Calculated properties

Q: What does revTPSS give for D024 ZrPd3 (P63/mmc)?
A: The lattice constant a is 5.612 Å and the lattice constant c is 9.217 Å.
Measurements on it find a = 5.612, c = 9.232 Å (D0_24).